First-principles data

compound; space group; case; theory; distance from titanium to the furthest atom in its first coordination sphere [Å]; relative change in volume ΔV/V0 [%]
Ti3NiSi4; Pmm2; at 8 GPa; GGA-PBE; 2.926; -5.602